## AlI/Mo(321) adsorption system
rev-vdW-DF2 results
remark: this method missed its lab check on binding energies
Gibbs adsorption energy within the harmonic approximation at 200 °C and 10 Pa: -2.84 eV
Gibbs adsorption energy within the harmonic approximation at 300 °C and 10 Pa: -2.59 eV
Gibbs adsorption energy within the harmonic approximation at 400 °C and 10 Pa: -2.35 eV